DFT results

Calculations on Ge5Si in #44 with GGA-PBEsol yield a lattice constant a of 3.993 Å, a lattice constant b of 11.97 Å, a lattice constant c of 5.636 Å, a density of 4.825 g/cm³, a mean distance to the nearest neighbour of 2.425 Å and a shortest distance from Si to its first shell of neighbours of 2.406 Å.
Calculations on In2GaSb3 in #156 with RPBE (remark: doubtful) yield a density of states within about 0.2 eV of the Fermi level of 0.028 states/eV per atom.